First-principles data

According to PBEsol ΔSCF on r2SCAN+rVV10 geometries, a surface Co atom (bonded to 7 Si, and to Ta of the adsorbate; 0.3 Å below the adsorbate-free surface's top heavy atom) beside intact adsorbed TaCl5 on bare CoSi2(111), ending in a Si-Co-Si trilayer (coverage 0.91 per nm²) (remark: its lab check passed, but had no case like this; its calibration, in a metal, may not carry over; at best metastable, as a reacted form is lower) has a Co 2p3/2 binding energy (referenced to the Fermi level, calibrated to one measured line) of 778.76 eV.
At the PBEsol ΔSCF on r2SCAN+rVV10 geometries level, a surface Co atom (bonded to 9 Co, and to Si and Cl of the adsorbate; 0.2 Å above the adsorbate-free surface's top heavy atom) beside reacted SiCl4 (split into Cl2Si (on Co) and 2 × Cl (on Co)) on pristine Co(0001) (coverage 1.19 per nm²) (remark: its lab check passed, but had no case like this; its calibration, in a metal, may not carry over; other products may be lower; about the mean of a spin-split line) shows a Co 2p3/2 binding energy (referenced to the Fermi level, calibrated to one measured line) of 778.16 eV.